When Cu2Al2SeS3 (C2) is calculated with r2SCAN, the electron effective mass in a direction tilted 7 degrees from the perpendicular to the ab plane is 0.26 m_0, the b-axis electron effective mass is 0.28 m_0 and the effective mass mn* for electrons 7° away from the a axis is 0.30 m_0.

We ran r²SCAN+rVV10 on monoclinic Na3Pu2SbSe6 (C2/m, #12) and found that its cell volume per atom is 26 Å³ per atom.